{"compound": "RbKMnF6", "space_group": "F-43m", "system": "(110) surface, 11.8 Å film", "method": "SevenNet-l3i5+D3(BJ) (machine-learned potential)", "surface energy σ [J m⁻²]": 0.3}
{"compound": "Sc2Fe3Cu(10-10) surface", "space_group": "No. 194", "system": "thickness t = 4.2 Å", "method": "DFT (r2SCAN)", "mean nearest-neighbour distance [Å]": 2.458, "slab thickness between the outermost nuclei [Å]": 2.904, "minimum atomic pair distance r_min [Å]": 2.263}